1. LaPd3S4 (Pm-3n): DFT (r2SCAN) atomic volume 19 Å³/atom
2. SbSe₂ (C2/m), (0 0 1) face: r2SCAN+rVV10 specific surface energy 0.2 J m-2
3. LaCd₃As₃ (P6₃/mmc): r2SCAN+rVV10 density 6.37 g cm⁻³, E_hull (compound itself excluded from the hull) -16 meV atom⁻¹, energy of cohesion 3.15 eV atom⁻¹
4. MnCo₃ (Fm3̄m), double counting: fixed, bands: pbesol, kelvin: 600: PBEsol+DMFT at 600 K with a fixed double counting proportion of states on the magnetic ions at the poorer edge of the DMFT band gap, defined as 0 if the gap is absent or set by a broad band 0.00 %, mean long-time local moment on manganese in dynamical mean-field theory 3.21 μ_B
5. NaCaP (P-62m): the RPA on formation and cohesion (on r2SCAN's orbitals) random-phase-approximation (RPA) formation energy -0.93 eV atom⁻¹, RPA cohesive energy 2.90 eV atom⁻¹
6. Mg5Pd (P-62m): DFT (r2SCAN) bulk modulus K 56 GPa
7. Ga₂SiSe (Pna2₁): r2SCAN+rVV10 ΔHf -0.3 eV atom⁻¹
8. YMoB4 (Pbam): DFT (r2SCAN) shear modulus μ 200 GPa, Young's modulus (Y) 460 GPa
9. ZrNiSb (Pnma): DFT (LDA) density 8.87 g cm⁻³, E_hull (compound itself excluded from the hull) 3 meV atom⁻¹, total density of states (TDOS) at EF 0.50 per eV per atom
10. K₄Zr₅O₁₂ (P3̄m1): hybrid DFT (HSE06) theoretical direct band gap 4.64 eV
11. bcc iron (Im3̄m), (3 2 1) face: DFT (r2SCAN) work function 4.3 eV [expt.: Fe (Im-3m): work function 4.5 eV (approximate value)]
12. PdIn₂ (Fm3̄m): the RPA on a second structure type (on r2SCAN's orbitals) ΔE_RPA (rutile − this phase) 199 meV atom⁻¹, absolute RPA energy difference from the rutile structure 199 meV atom⁻¹